Calculated properties

compound  space group  system  functional  remark  result
YOsAl  Imma  (001) surface  DFT-r2SCAN  -  work function Φ 3.22 eV
BiTiO3  Fd-3m  -  r2SCAN+U+rVV10  -  net spin moment 0.00 μB per atom
triclinic CuO<sub>10</sub>Zn<sub>9</sub>  P1, no. 1  -  r2SCAN+U+rVV10  -  volume per atom 11.7 Å³ per atom
tetragonal BFe<sub>3</sub>Si<sub>4</sub>  I4/mcm, no. 140  -  DFT-r2SCAN  the magnetic order is undecided  maximum on-site magnetic moment 0.67 μB; J<sub>s</sub> 0.11 T; absolute spin polarisation at the Fermi level 61 %; magnetic energy difference ΔE = E<sub>other</sub> − E<sub>FM</sub> (lowest-energy other order) 1 meV per magnetic atom